Computed values

formula & space group & system & method & result \\
\hline
HfNb2C3 & P-3m1 & - & PBEsol+DMFT & long-time d-shell moment in the paramagnet (maximum over sites) 0.074 Bohr magnetons; largest unscreened (instantaneous) d-shell local moment 1.651 Bohr magnetons; mass enhancement m*/m 1.039 \\
hexagonal intermetallic RuAg3 & P-6m2, #187 & same cell size and shape as RuRh3 & PBEsol+DMFT & long-time d-shell moment in the paramagnet (maximum over sites) 0.448 Bohr magnetons; largest unscreened (instantaneous) d-shell local moment 1.592 Bohr magnetons; mass enhancement m*/m 1.431 \\
rhombohedral BaTiP2 (barium titanium phosphide) & R-3m, #166 & - & PBEsol+DMFT & long-time d-shell moment in the paramagnet (maximum over sites) 0.000 Bohr magnetons; largest unscreened (instantaneous) d-shell local moment 1.474 Bohr magnetons; mass enhancement m*/m 1.055 \\
monoclinic ZrTiTe4 (zirconium titanium telluride) & P2/m, #10 & - & PBEsol+DMFT & long-time d-shell moment in the paramagnet (maximum over sites) 0.152 Bohr magnetons; largest unscreened (instantaneous) d-shell local moment 1.530 Bohr magnetons; mass enhancement m*/m 1.104 \\
C54 titanium disilicide & Fddd, #70 & biaxially strained by -1.2% in the (001) plane & PBEsol+DMFT & long-time d-shell moment in the paramagnet (maximum over sites) 0.056 Bohr magnetons; largest unscreened (instantaneous) d-shell local moment 1.640 Bohr magnetons; mass enhancement m*/m 1.092 \\
orthorhombic Hf3TiC2N2 & Pmm2, #25 & - & PBEsol+DMFT & long-time d-shell moment in the paramagnet (maximum over sites) 0.083 Bohr magnetons; largest unscreened (instantaneous) d-shell local moment 1.499 Bohr magnetons; mass enhancement m*/m 1.067 \\
TiSn & P63/mmc & - & PBEsol+DMFT & long-time d-shell moment in the paramagnet (maximum over sites) 0.128 Bohr magnetons; largest unscreened (instantaneous) d-shell local moment 1.601 Bohr magnetons; mass enhancement m*/m 1.190 \\
orthorhombic MoAlO4 (molybdenum aluminum oxide) & Cmmm, #65 & - & PBEsol+DMFT & long-time d-shell moment in the paramagnet (maximum over sites) 0.151 Bohr magnetons; largest unscreened (instantaneous) d-shell local moment 1.579 Bohr magnetons; mass enhancement m*/m 1.151 \\
CoNi5 & P4/mmm & - & PBEsol+DMFT & long-time d-shell moment in the paramagnet (maximum over sites) 1.162 Bohr magnetons; largest unscreened (instantaneous) d-shell local moment 1.724 Bohr magnetons; mass enhancement m*/m 2.415 \\
tetragonal intermetallic RhCu4Al5 & P4/mmm, #123 & - & PBEsol+DMFT & long-time d-shell moment in the paramagnet (maximum over sites) 0.048 Bohr magnetons; largest unscreened (instantaneous) d-shell local moment 1.079 Bohr magnetons; mass enhancement m*/m 1.023 \\
ScCo2Al & Fm-3m & on the lattice of ScCo2Sn & PBEsol+DMFT & long-time d-shell moment in the paramagnet (maximum over sites) 0.123 Bohr magnetons; largest unscreened (instantaneous) d-shell local moment 1.422 Bohr magnetons; mass enhancement m*/m 1.409 \\
TaZrMoS6 & P3m1 & - & PBEsol+DMFT & long-time d-shell moment in the paramagnet (maximum over sites) 0.050 Bohr magnetons; largest unscreened (instantaneous) d-shell local moment 1.768 Bohr magnetons; mass enhancement m*/m 1.014 \\
tetragonal intermetallic Ni5Cu & P4/mmm, #123 & - & PBEsol+DMFT & long-time d-shell moment in the paramagnet (maximum over sites) 0.324 Bohr magnetons; largest unscreened (instantaneous) d-shell local moment 1.042 Bohr magnetons; mass enhancement m*/m 2.251 \\
tetragonal intermetallic V2Ga & I4/mmm, #139 & - & PBEsol+DMFT & long-time d-shell moment in the paramagnet (maximum over sites) 0.291 Bohr magnetons; largest unscreened (instantaneous) d-shell local moment 1.905 Bohr magnetons; mass enhancement m*/m 1.351 \\
rhombohedral YNiSi2 (yttrium nickel silicide) & R-3m, #166 & - & PBEsol+DMFT & long-time d-shell moment in the paramagnet (maximum over sites) 0.034 Bohr magnetons; largest unscreened (instantaneous) d-shell local moment 0.957 Bohr magnetons; mass enhancement m*/m 1.042 \\
orthorhombic CaNbO3 (calcium niobium oxide) & Imma, #74 & - & PBEsol+DMFT & long-time d-shell moment in the paramagnet (maximum over sites) 0.261 Bohr magnetons; largest unscreened (instantaneous) d-shell local moment 1.498 Bohr magnetons; mass enhancement m*/m 1.306 \\
Fe2Rh6Al3Ga & I4mm & - & PBEsol+DMFT & long-time d-shell moment in the paramagnet (maximum over sites) 2.976 Bohr magnetons; largest unscreened (instantaneous) d-shell local moment 3.101 Bohr magnetons \\
orthorhombic CaCoOS & Cmc2_1, #36 & - & PBEsol+DMFT & long-time d-shell moment in the paramagnet (maximum over sites) 2.781 Bohr magnetons; largest unscreened (instantaneous) d-shell local moment 2.826 Bohr magnetons \\
tetragonal Cu2SiO4 & I-42d, #122 & (001) plane strained biaxially by +1.6%, remaining dimensions unchanged & PBEsol+DMFT & long-time d-shell moment in the paramagnet (maximum over sites) 0.960 Bohr magnetons; largest unscreened (instantaneous) d-shell local moment 0.982 Bohr magnetons \\
hexagonal intermetallic ZrNiAuAl & P-6m2, #187 & - & PBEsol+DMFT & long-time d-shell moment in the paramagnet (maximum over sites) 0.078 Bohr magnetons; largest unscreened (instantaneous) d-shell local moment 1.004 Bohr magnetons; mass enhancement m*/m 1.157 \\
tetragonal Ti4SnGeAs2Te4 & I-42m, #121 & - & PBEsol+DMFT & long-time d-shell moment in the paramagnet (maximum over sites) 0.172 Bohr magnetons; largest unscreened (instantaneous) d-shell local moment 1.628 Bohr magnetons; mass enhancement m*/m 1.181 \\
NiAs-type TiAs & P63/mmc & at 8 GPa & PBEsol+DMFT & long-time d-shell moment in the paramagnet (maximum over sites) 0.164 Bohr magnetons; largest unscreened (instantaneous) d-shell local moment 1.605 Bohr magnetons; mass enhancement m*/m 1.208 \\
Sr2Li2CoO2S2 & I4/mmm & -0.75% uniaxial strain along [001] & PBEsol+DMFT & long-time d-shell moment in the paramagnet (maximum over sites) 2.801 Bohr magnetons; largest unscreened (instantaneous) d-shell local moment 2.846 Bohr magnetons \\
hexagonal Ti2CSb & P6_3/mmc, #194 & - & PBEsol+DMFT & long-time d-shell moment in the paramagnet (maximum over sites) 0.109 Bohr magnetons; largest unscreened (instantaneous) d-shell local moment 1.583 Bohr magnetons; mass enhancement m*/m 1.119 \\
monoclinic nickel diphosphide & - & - & PBEsol+DMFT & long-time d-shell moment in the paramagnet (maximum over sites) 0.000 Bohr magnetons; largest unscreened (instantaneous) d-shell local moment 0.951 Bohr magnetons \\
hexagonal CaNi2Si (calcium nickel silicide) & P6_3/mmc, #194 & - & PBEsol+DMFT & long-time d-shell moment in the paramagnet (maximum over sites) 0.039 Bohr magnetons; largest unscreened (instantaneous) d-shell local moment 0.932 Bohr magnetons; mass enhancement m*/m 1.179 \\
cubic intermetallic TiCo2Al & Fm-3m, #225 & same cell size and shape as TiAg2Al & PBEsol+DMFT & long-time d-shell moment in the paramagnet (maximum over sites) 0.739 Bohr magnetons; largest unscreened (instantaneous) d-shell local moment 1.616 Bohr magnetons; mass enhancement m*/m 2.828 \\
tetragonal intermetallic Ir2Rh3Al5 & P4/mmm, #123 & - & PBEsol+DMFT & long-time d-shell moment in the paramagnet (maximum over sites) 0.054 Bohr magnetons; largest unscreened (instantaneous) d-shell local moment 1.115 Bohr magnetons; mass enhancement m*/m 1.060 \\
tetragonal IrNi2MgB (iridium nickel magnesium boride) & P4/mmm, #123 & - & PBEsol+DMFT & long-time d-shell moment in the paramagnet (maximum over sites) 0.049 Bohr magnetons; largest unscreened (instantaneous) d-shell local moment 0.978 Bohr magnetons; mass enhancement m*/m 1.302 \\
V2S3 & R-3c & at 2 GPa & PBEsol+DMFT & long-time d-shell moment in the paramagnet (maximum over sites) 0.736 Bohr magnetons; largest unscreened (instantaneous) d-shell local moment 1.985 Bohr magnetons; mass enhancement m*/m 1.912 \\
Ba2CuO3 & Immm & - & PBEsol+DMFT & long-time d-shell moment in the paramagnet (maximum over sites) 0.048 Bohr magnetons; largest unscreened (instantaneous) d-shell local moment 0.689 Bohr magnetons; mass enhancement m*/m 1.200 \\
Zr2CrMnFe2 & C2/m & - & PBEsol+DMFT & long-time d-shell moment in the paramagnet (maximum over sites) 1.720 Bohr magnetons; largest unscreened (instantaneous) d-shell local moment 2.631 Bohr magnetons; mass enhancement m*/m 2.362 \\